DFT results

* Ge2Si3Sn2 (space group Cm), neutral missing silicon atom (site 6 of 6), 42-atom cell, μi = μi(pure element): r2SCAN meta-GGA (remark: doubtful: a label or description may not fit the structure that was computed) E_form 1.82 eV